Computed values

| formula | space group | system | lab value | theory | remark | calculated band gap [eV] |
|---|---|---|---|---|---|---|
| MnGa2S2O2 | C2, No. 5 | - | - | HSE06 | not the ground state | 2.70 |
| cubic cadmium selenide | F-43m, No. 216 | +1.2% biaxial strain parallel to (110) | unstrained CdSe (zincblende, F-43m): band gap 1.7 eV (300 K) | HSEsol | - | 1.25 |